Computed values

Sb substituting for Si in LaRu3Si2 [P6/mmm] (16.7% Sb) was studied in DFT (PBEsol), where its electronic density of states near the Fermi level (within about 0.4 eV) equals 0.736 states/eV per atom. Within r2SCAN meta-GGA, anatase-type iridium oxide (110) (4.1 Å thick film) is found to have an average nearest-neighbor distance ⟨dNN⟩ of 1.917 Å, a separation of the film's two opposite outermost atomic planes of 2.852 Å and a shortest interatomic contact of 1.911 Å. Within DFT (PBEsol), niobium phosphide (11-20) [P-6m2] (10.0 Å thick film) (remark: doubtful: it includes the strain energy of another functional's geometry) is found to have a surface energy γ of 2.6 J/m². Within DFT (PBEsol), a platinum-on-ruthenium substitution (Pt(Ru)) in ThRu2 [I41/amd] (+1% (001) epitaxial strain, dopant fraction 1/16) is found to have an electronic density of states near the Fermi level (within about 0.4 eV) of 1.088 states/eV per atom. Within HSE06 hybrid DFT, a freestanding sheet of CoNiO4 [P2/m] (3 monolayers) is found to have a net magnetic moment μ of 0.2 Bohr magnetons per atom. Within vdW-DF2, Ti2CN [C2/m] is found to have an electronic density of states near the Fermi level (within about 0.4 eV) of 0.322 states/eV per atom. Within DFT (PBE), a neutral S interstitial in Mo2S3Se [P3m1] (24-atom cell, from the pure elements) (remark: doubtful: it includes the strain energy of another functional's geometry) is found to have a defect formation energy of 3.4 eV. Ti2GeO6 [C2] was studied in rigid-ion Morse (force field) (remark: doubtful), where its GH equals 18.67 GPa, its modulus of elasticity (Hill average) equals 52.33 GPa, its highest Γ-point phonon frequency of the simulation cell equals 1006 cm-1, its E_mix (ref. GeO2 and TiO2, both P3121) equals 1.007 meV per atom, its Poisson's ratio (Hill) equals 0.402 and its polycrystalline longitudinal sound velocity equals 6.556 km/s.